According to r2SCAN with HSE06 band edges, a missing copper atom in orthorhombic Cu3 P1 S2 Se2 (Pmn21) (2a site at (0, 0.17, 0)) has a (0/-) CTL above the VBM of 0.06 eV and a (0/-) CTL below the CBM of 1.51 eV.